Computed values

We ran r²SCAN+rVV10 on Hf₃Lu₄O₁₂ in P1̄, #2 and found that its elastic shear modulus is 85 GPa and its Young's modulus E is 221 GPa.
We ran r2SCAN on MgGa2O4 in P4122 and found that its elastic shear modulus is 101 GPa and its Young's modulus E is 259 GPa.
We ran r²SCAN+rVV10 on TbBiO2Cl2 in P4mm and found that its elastic shear modulus is 44 GPa and its Young's modulus E is 112 GPa.
We ran r2SCAN on BaCuFSe in P4/nmm, #129 and found that its elastic shear modulus is 22 GPa and its Young's modulus E is 58 GPa.
When Ga2SiSe in I-42d is calculated with r²SCAN+rVV10, the elastic shear modulus is 38 GPa and the Young's modulus E is 96 GPa.
We ran r2SCAN on BGaNb₄ in P4/mcc, #124 and found that its elastic shear modulus is 118 GPa and its Young's modulus E is 294 GPa.
When Ba₂O₆TeZn in C2/m, #12 is calculated with r²SCAN+rVV10, the elastic shear modulus is 54 GPa and the Young's modulus E is 142 GPa.
When InSSc₃ in Pnma, #62 is calculated with r²SCAN+rVV10, the elastic shear modulus is 34 GPa and the Young's modulus E is 88 GPa.